With transition-state theory on r2SCAN+rVV10, we obtain for the reaction MoCl5 → MoCl4* + Cl* at a full inhibitor layer of acetone (bound by acetone → C3H5O* + ½ H2; 3.4 per nm²) on bare (100) face of TiN (1.78 nm² cell, gas at 10 Pa) (remark: not checked against measurements; from a constrained structure, not a true saddle; with estimated vibrations) a log10 of the reverse rate constant in s⁻¹ (400 °C) of 11.4 and a log10 of the reaction probability per collision (400 °C) of 0.0. With transition-state theory on optB88-vdW//r2SCAN+rVV10, we obtain for the reaction RuO4 → RuO3* + O* at a full inhibitor layer of butanethiol (bound by BuSH → C4H9S* + ½ H2; 6.1 per nm²) on bare Cu(111) (1.48 nm² cell, gas at 10 Pa) (remark: not checked against measurements; from a constrained structure, not a true saddle; includes a rearrangement of the surface; the inhibitors move aside, over an unknown barrier; the top may be a constrained point on the way into the layer; the top of the way in, as none of the reaction's own was located; with estimated vibrations) a log10 of the reverse rate constant in s⁻¹ (250 °C) of -6.1. With transition-state theory on r2SCAN+rVV10, we obtain for the reaction RuO4 → RuO3* + O* at a full inhibitor layer of butanethiol (bound by BuSH → C4H9S* + ½ H2; 5.7 per nm²) on Ru (0001), bare (1.57 nm² cell, gas at 10 Pa) (remark: not checked against measurements; each molecule is taken to wait as the bound ion; from a constrained structure, not a true saddle; the inhibitors move aside, over an unknown barrier; the rate leaves out the wait in a deeper state, so may be far too fast; the top may be a constrained point on the way into the layer; with estimated vibrations) a log10 of the reverse rate constant in s⁻¹ (250 °C) of -20.6 and a log10 of the reaction probability per collision (250 °C) of -6.4. Calculations on the reaction HfCp(NMe2)3 → C11H22HfN3* + H* (by C-H scission; HfCp(NMe2)3 = (cyclopentadienyl)tris(dimethylamido)hafnium) on bare (110) face of NiAl (0.92 nm² cell, gas at 10 Pa) with transition-state theory on rev-vdW-DF2//r2SCAN+rVV10 (remark: this method missed its lab check on sticking probabilities) yield a log10 of the reverse rate constant in s⁻¹ (250 °C) of 5.4 and a log10 of the reaction probability per collision (250 °C) of -7.8. Calculations on the reaction O-H* + Hf(OiPr)4 → O-Hf(OiPr)3* + iPrOH (Hf(OiPr)4 = tetraisopropoxohafnium) at a full inhibitor layer of bis(dimethylamino)dimethylsilane (bound by SiMe2(NMe2)2 + H* → SiC4H12N* + C2H7N; 1.7 per nm²), less one molecule per cell, on a-HfO2 (6.7 OH/nm²) (1.19 nm² cell, gas at 10 Pa) with transition-state theory on rev-vdW-DF2//r2SCAN+rVV10 (remark: not checked against measurements; one patch of a glass that a learned potential made; with estimated vibrations) yield a log10 of the reverse rate constant in s⁻¹ (250 °C) of 8.7, a Arrhenius activation energy of desorption of the gaseous product (250 °C) of 0.52 eV, a log10 of the rate constant of desorption of the gaseous product in s⁻¹ (250 °C) of 12.4 and a log10 of the reaction probability per collision (250 °C) of -0.1. Calculations on the reaction RuO(μ-O)2* + H2 → RuH(OH)(μ-O)2* on Si(100)-(2×1), with one H on each dimer atom, carrying the product of RuO4 → RuO3* + O* (with further changes of bonds, opening one of the surface's Si-Si bonds, with one of its O inserted into a bond of the surface) (1.18 nm² cell, gas at 10 Pa) with transition-state theory on r2SCAN+rVV10 (remark: not checked against measurements; its electronic state is in doubt; other bonds change too; the precursor's own reaction is doubtful; the reference surface relaxed to a lower form; the surface rearranged as it relaxed) yield a log10 of the reverse rate constant in s⁻¹ (250 °C) of 1.1. With transition-state theory on optB88-vdW//r2SCAN+rVV10, we obtain for the reaction MoCl5 → MoCl4* + Cl* at a full inhibitor layer of aniline (bound by aniline → C6H6N* + ½ H2; 2.7 per nm²) on W (110), bare (1.48 nm² cell, gas at 10 Pa) (remark: not checked against measurements; from a constrained structure, not a true saddle; its electronic state is in doubt; other bonds change too; the inhibitors move aside, over an unknown barrier; with estimated vibrations) a log10 of the reverse rate constant in s⁻¹ (400 °C) of 12.4. Calculations on the reaction Ru(tmm)(CO)3 → Ru(tmm)(CO)2* + CO (Ru(tmm)(CO)3 = tricarbonyl(trimethylenemethane)ruthenium) at a full inhibitor layer of butylphosphonic acid (bound by BuPO3H2 → PC4H10O3* + H*; 2.8 per nm²), less one molecule per cell, on wurtzite CoO(0001) with 5.7 bridging OH per nm² (a model of cobalt's native oxide) (1.40 nm² cell, gas at 10 Pa) with transition-state theory on r2SCAN+rVV10 (remark: not checked against measurements; a product has no bond to the surface, and might desorb; an unconfirmed saddle; with estimated vibrations) yield a log10 of the reverse rate constant in s⁻¹ (250 °C) of 6.3. Calculations on the reaction O-H* + Mn(iPr-amd)2 → O-Mn(iPr-amd)* + HiPr-amd (Mn(iPr-amd)2 = bis(N,N'-diisopropylacetamidinato)manganese) at a full inhibitor layer of (dimethylamino)trimethylsilane (bound by SiMe3(NMe2) + H* → SiC3H9* + C2H7N; 2.8 per nm²), less one molecule per cell, on a-SiO2 (4.1 OH/nm²) (1.45 nm² cell, gas at 10 Pa) with transition-state theory on r2SCAN+rVV10 (remark: not checked against measurements; one patch of a glass that a learned potential made; the slab has a lower form; with estimated vibrations) yield a log10 of the reverse rate constant in s⁻¹ (250 °C) of 4.7 and a log10 of the reaction probability per collision (250 °C) of -7.3. With transition-state theory on rev-vdW-DF2//r2SCAN+rVV10, we obtain for the reaction C2H5O* + H2O → EtOH + OH* at a full inhibitor layer of ethanol (bound by EtOH → C2H5O* + ½ H2; 5.4 per nm²) on Co (0001), bare (1.47 nm² cell, gas at 10 Pa) (remark: r2SCAN+rVV10 missed its lab check on layers' densities and losses; the top comes before the co-reactant splits) a log10 of the reverse rate constant in s⁻¹ (250 °C) of 11.8 and a log10 of the reaction probability per collision (250 °C) of -6.9. With transition-state theory on HSE06-D3(BJ)//r2SCAN+rVV10, we obtain for the reaction Hf(NMe2)4 → Hf(NMe2)3* + NMe2* (Hf(NMe2)4 = tetrakis(dimethylamido)hafnium) at a full inhibitor layer of (dimethylamino)trimethylsilane (bound by SiMe3(NMe2) + H* → SiC3H9* + C2H7N; 2.8 per nm²) on hydroxylated wurtzite ZnO(0001), with 5.6 bridging OH per nm² (1.44 nm² cell, gas at 10 Pa) (remark: not checked against measurements; an unconfirmed saddle; in the adsorbed product the ligand only bridges to the surface; the polar slab has an unscreened field; with estimated vibrations) a log10 of the reverse rate constant in s⁻¹ (250 °C) of 2.5. Calculations on the reaction N-H* + Ru(EtCp)(dmpd) → N-Ru(dmpd)* + EtCpH (Ru(EtCp)(dmpd) = (2,4-dimethylpentadienyl)(ethylcyclopentadienyl)ruthenium) at a full inhibitor layer of acetic acid (bound by AcOH + NH2* → C2H3O2* + NH3; 4.3 per nm²), less one molecule per cell, on a-Si3N4 with 4.3 NH2/nm² and 4.3 NH/nm² (1.16 nm² cell, gas at 10 Pa) with transition-state theory on ωB97M-V//r2SCAN+rVV10 (remark: not checked against measurements; a spectator ligand has slipped on or left its metal; its edge-sharing tetrahedra may be unusually reactive; one patch of a glass that a learned potential made; the slab has a lower form; with estimated vibrations) yield a log10 of the reverse rate constant in s⁻¹ (250 °C) of 10.6. With transition-state theory on rev-vdW-DF2//r2SCAN+rVV10, we obtain for the reaction C4H12NSi* → CH3* + C3H9NSi* at a full inhibitor layer of (dimethylamino)trimethylsilane (bound by SiMe3(NMe2) → SiC4H12N* + CH3*; 1.1 per nm²) on bare WC(0001) with an outermost W layer (0.88 nm² cell) (remark: r2SCAN+rVV10 missed its lab check on layers' densities and losses; the products may lie far above their lowest places; with estimated vibrations) a log10 of the reverse rate constant in s⁻¹ (250 °C) of 3.6. Calculations on the reaction [C4H10O3P]H* + Hf(NMe2)4 → [C4H10O3P]Hf(NMe2)3* + HNMe2 (Hf(NMe2)4 = tetrakis(dimethylamido)hafnium) at a full inhibitor layer of butylphosphonic acid (bound by BuPO3H2 + OH* → PC4H10O3* + H2O; 4.5 per nm²), less one molecule per cell, on hydroxylated monoclinic ZrO2(-111) with 4.5 bridging OH nm⁻² (1.33 nm² cell, gas at 10 Pa) with transition-state theory on rev-vdW-DF2//r2SCAN+rVV10 (remark: not checked against measurements; a chelated product may be lower; the reference layer relaxed to a lower form; the top may be a constrained point on the way into the layer; with estimated vibrations) yield a log10 of the reverse rate constant in s⁻¹ (250 °C) of 2.9. With transition-state theory on rev-vdW-DF2//r2SCAN+rVV10, we obtain for the reaction O-H* + MoCl5 → O-MoCl4* + HCl on OH/H2O-terminated GaN(0001), with OH on 3/4 and H2O on 1/4 of the topmost Ga atoms (1.05 nm² cell, gas at 10 Pa) (remark: this method missed its lab check on sticking probabilities; a higher saddle may lie on the way; a lower, reacted state exists; other bonds change too; the polar slab has an unscreened field; the slab has a lower form) a log10 of the reverse rate constant in s⁻¹ (250 °C) of 6.8 and a log10 of the reaction probability per collision (250 °C) of -2.1. With transition-state theory on rev-vdW-DF2//r2SCAN+rVV10, we obtain for the reaction [C2H3O2]* + HfCl4 → Cl* + [C2H3O2]HfCl3* at a full inhibitor layer of acetic acid (bound by AcOH → C2H3O2* + ½ H2; 5.2 per nm²) on bare cubic TaN(100), distorted (1.54 nm² cell, gas at 10 Pa) (remark: not checked against measurements; in the adsorbed product the ligand only bridges to the surface; the ideal slab's distortion is peculiar to this cell; with estimated vibrations) a log10 of the reverse rate constant in s⁻¹ (250 °C) of -0.1. Calculations on the reaction CoCp(CO)2 → C7H4CoO2* + H* (by C-H scission; CoCp(CO)2 = dicarbonyl(cyclopentadienyl)cobalt) on Mo (110), bare (1.12 nm² cell, gas at 10 Pa) with transition-state theory on rev-vdW-DF2//r2SCAN+rVV10 (remark: this method missed its lab check on sticking probabilities; with estimated vibrations) yield a log10 of the reverse rate constant in s⁻¹ (250 °C) of 6.3 and a log10 of the reaction probability per collision (250 °C) of 0.0. With transition-state theory on rev-vdW-DF2//r2SCAN+rVV10, we obtain for the reaction MoOCl4 → MoCl4* + O* on Si0.5Ge0.5(100)-(2×1), with one H on each dimer atom (1.22 nm² cell, gas at 10 Pa) (remark: this method missed its lab check on sticking probabilities; a higher saddle may lie on the way; one random arrangement of the alloy; other bonds change too; with estimated vibrations) a log10 of the reverse rate constant in s⁻¹ (250 °C) of 1.5. Calculations on the reaction O-H* + Hf(OtBu)4 → O-Hf(OtBu)3* + tBuOH (Hf(OtBu)4 = tetrakis(tert-butoxo)hafnium) on a-InGaZnO4 (6.9 OH/nm²) (2.33 nm² cell, gas at 10 Pa) with transition-state theory on ωB97M-V//r2SCAN+rVV10 (remark: r2SCAN+rVV10 missed its lab check on sticking probabilities; one patch of a glass that a learned potential made; the slab has a lower form) yield a log10 of the reverse rate constant in s⁻¹ (250 °C) of 11.9 and a log10 of the reaction probability per collision (250 °C) of 0.0. Calculations on the reaction [C4H9S]* + MoCl5 → Cl* + [C4H9S]MoCl4 at a full inhibitor layer of butanethiol (bound by BuSH → C4H9S* + H*; 4.4 per nm²) on bare (010) surface plane of NiSi (Pnma indexing, shortest cell edge along b) (1.13 nm² cell, gas at 10 Pa) with transition-state theory on rev-vdW-DF2//r2SCAN+rVV10 (remark: not checked against measurements; each molecule is taken to wait as the bound ion; from a constrained structure, not a true saddle; other bonds change too; the products lie above the transition state; the slab has a lower form; with estimated vibrations) yield a log10 of the reverse rate constant in s⁻¹ (400 °C) of 4.9. Calculations on the reaction Ru(EtCp)2 → Ru(EtCp)* + EtCp* (Ru(EtCp)2 = bis(ethylcyclopentadienyl)ruthenium) on Ir (111), bare (1.02 nm² cell, gas at 10 Pa) with transition-state theory on r2SCAN+rVV10 (remark: this method missed its lab check on sticking probabilities; a higher saddle may lie on the way; crowded by its periodic images) yield a log10 of the reverse rate constant in s⁻¹ (250 °C) of 3.2 and a log10 of the reaction probability per collision (250 °C) of 0.0. With transition-state theory on optB88-vdW//r2SCAN+rVV10, we obtain for the reaction Ru(C6H6)(chd) → C12H13Ru* + H* (by C-H scission; Ru(C6H6)(chd) = (benzene)(1,3-cyclohexadiene)ruthenium) on bare (001) face of TiSi2 in the C54 structure (Strukturbericht notation) (1.57 nm² cell, gas at 10 Pa) (remark: r2SCAN+rVV10 missed its lab check on sticking probabilities; a higher saddle may lie on the way; the slab has a lower form) a log10 of the reverse rate constant in s⁻¹ (250 °C) of 9.3 and a log10 of the reaction probability per collision (250 °C) of 0.0. Calculations on the reaction Mo(PhEt)2 → Mo(PhEt)* + PhEt (Mo(PhEt)2 = bis(ethylbenzene)molybdenum) on 4H-SiC(0001) slab with every top-layer silicon atom terminated by one hydrogen atom (0.98 nm² cell, gas at 10 Pa) with transition-state theory on r2SCAN+rVV10 (remark: this method missed its lab check on sticking probabilities; a lower path may exist; on the hexagonally stacked one of this polytype's two terraces) yield a log10 of the reverse rate constant in s⁻¹ (250 °C) of 9.2. Calculations on the reaction Ru(tmm)(CO)3 → Ru(tmm)(CO)2* + CO (Ru(tmm)(CO)3 = tricarbonyl(trimethylenemethane)ruthenium) at a full inhibitor layer of pyridine (bound by pyridine → C5H4N* + H*; 2.0 per nm²) on amorphous MoO3 with 4.1 OH per nm² (a model of molybdenum's native oxide) (1.46 nm² cell, gas at 10 Pa) with transition-state theory on optB88-vdW//r2SCAN+rVV10 (remark: not checked against measurements; its electronic state is in doubt; one patch of a glass that a learned potential made; with estimated vibrations) yield a log10 of the reverse rate constant in s⁻¹ (250 °C) of 9.3, a Arrhenius activation energy of desorption of the gaseous product (250 °C) of 0.34 eV, a log10 of the rate constant of desorption of the gaseous product in s⁻¹ (250 °C) of 10.9 and a log10 of the reaction probability per collision (250 °C) of -10.0.